Simulation summary

Calculations on CaAgBi in P63/mmc with DFT-r2SCAN (remark: without dispersion, so weakly bound layers or chains may lie too far apart) yield a lattice parameter a of 4.837 Å and a unit cell dimension c of 8.098 Å. Calculations on interstitial H in the subsurface of Si-terminated CoSi2(111) (5 H* per cell, areal density 10.1 nm⁻², weakest-binding one moved to its minimum-energy site in the first 2.58 Å under the surface, other H* staying adsorbed) with rev-vdW-DF2 (remark: this method missed its lab check on pure metals; the thin clean slab is slightly more stable with its upper planes slid) yield an E_rel with respect to H_ads of 1.25 eV. With DFT-HSE06, we obtain for the (111)[1-10] symmetric tilt grain boundary in rutile SnO2 (remark: not checked against measurements) a specific grain boundary energy of 1.038 J/m². Calculations on a Cl atom (bonded to 3 Ir of the surface) of reacted BCl3 (split into BCl2 (on Ir) and Cl (on Ir)) on clean Ir(111) (θ = 0.98 nm⁻²) with PBEsol ΔSCF on r²SCAN+rVV10 geometries (remark: its lab check passed, but had no case like this; other products may be lower) yield a Cl 2p3/2 binding energy (referenced to the Fermi level, calibrated to one measured line) of 198.88 eV. With r²SCAN+rVV10, we obtain for (benzene)(1,3-cyclohexadiene)ruthenium adsorbed on a full inhibitor layer of acetylacetone (enol) (bound by Hacac → C5H7O2* + ½ H2; 2.5 per nm²), less one molecule per cell, on clean Ru(0001) (1.57 nm² supercell) (remark: not checked against measurements) an energy of molecular adsorption, with negative values meaning bound of -0.99 eV. Calculations on a silicon-for-indium substitution (Si_In) in bixbyite indium oxide (charge +1, S6 symmetry, local vibrational mode: the 3rd highest of 3 found about its light atoms, mostly of atoms other than the defect's Si, 2-fold degenerate, in a phonon gap) with HSE06 at r²SCAN's lattice (remark: its lab check passed, but had no case like this; further local modes may be missing; may lie within the host's longitudinal optical band) yield a harmonic frequency of 262 cm^-1. Calculations on the reaction Ru(chd)(CO)3 → C9H7O3Ru* + H* (by C-H scission; Ru(chd)(CO)3 = tricarbonyl(1,3-cyclohexadiene)ruthenium) on Cu2O(100) model of the Cu native oxide, with 5.6 bridging OH sites per nm² (1.43 nm² supercell) with r²SCAN+rVV10 (remark: this method missed its lab check on barriers; a lower path may exist) yield a surface reaction barrier starting from the adsorbed state of 1.87 eV and an apparent activation energy relative to the separated reactants of 1.08 eV. With HSE06 on r²SCAN+rVV10 geometries, we obtain for a freestanding anatase (I41/amd) TiO2 (100) slab with 4 cation layers (clean surface) (remark: not checked against measurements) a surface formation energy (mean of both faces) of 0.63 J/m² and an abs(E_vac(top face) − E_vac(bottom face)) of 0.00 eV. Calculations on one impact of a neutral 14.3 eV Xe atom on bare Pt(111) (incident at 45° from the normal, on a line that passes 0.88 Å from Pt at the top and 1.29 Å from Pt at the top, slab at 0 K) with r²SCAN molecular dynamics (remark: one trajectory, not a mean) yield a maximum penetration depth of Xe below the topmost surface atom (negative if above it) of -1.67 Å, a shortest distance reached between the projectile and any platinum atom of 1.96 Å and a max. recoil KE of any Pt slab atom of 5.86 eV. Calculations on the gas-phase reaction BH2(SiH3) → BH2 + SiH3 with r²SCAN-D4//PBE0-D3(BJ) (remark: not checked against measurements) yield a bond dissociation enthalpy at 298 K of 335.5 kJ/mol. Calculations on interstitial Ti in B-Ta2O5 in C2/c with r²SCAN with HSE06 band edges (remark: a lower state may be missing; a further charge may be stable) yield a highest stable charge state of 4 e and a lowest value of q among the stable charge states of 0.00 e. With r²SCAN-D4//ωB97X-D3(BJ), we obtain for the gas-phase ion-pair formation e⁻ + SbCl2(NMe2) → SbCl(NMe2)⁺ + Cl⁻ + e⁻ (remark: not checked against measurements) a thermochemical onset at 0 K of 6.70 eV. Calculations on the dissociation of adsorbed CH3CH2CH2 into adsorbed CH3CHCH2 and H on Mo(111) with r²SCAN+rVV10//rev-vdW-DF2 (remark: not checked against measurements) yield a reaction energy for separately adsorbed reactants and products of -0.45 eV. Calculations on the aqueous HF etch step on SiN_x (cage cluster Si4(NH)6, Si-N bond broken at corner SiH-NH, other corners H-passivated) (3 additional explicit waters, etchant concentration 1 mol/L, direct mechanism with no adduct formation, alternative to the lowest-energy path located) with r²SCAN-D4/SMD//B3LYP-D4 (remark: this method missed its lab check; the vibrations don't confirm a saddle; ωB97M-V's Si-N barriers are far below those from measured etch rates) yield a Gibbs energy of activation at 25 °C taken as the largest increase from the reactants or any preceding minimum of 18.6 kJ/mol. Calculations on the aqueous cleavage of the Ge-H bond of Ge(SiH3)2F-H (a cluster model of SiGe) by F⁻ (3 further explicit waters, etchant at 1 mol/L, associative path) with PBE0-D3(BJ)/SMD//B3LYP-D4 (remark: this method missed its lab check; ωB97M-V's barriers for Ge and SiGe are far above those from measured etch rates) yield a Gibbs energy of activation at 25 °C taken as the largest increase from the reactants or any preceding minimum of 143.9 kJ/mol and a common logarithm of the transition-state theory (TST) rate per bond per second in 1 molar etchant at 25 °C of -12.4. With r²SCAN+rVV10, we obtain for SiH3(NMe2) adsorbed on amorphous HfO2 with 6.7 F per nm² (molecular adsorbate, areal density 0.84 nm⁻²) (remark: one small patch, and a learned potential made the glass; the surface is metastable, as it has a lower form) a d_min(N_ads-Hf_surf) of 2.49 Å, a largest Si-N bond length change, adsorbed minus free molecule of 0.077 Å, a largest C-N bond length change, adsorbed minus free molecule of 0.037 Å and a largest Si-H bond length change, adsorbed minus free molecule of -0.015 Å.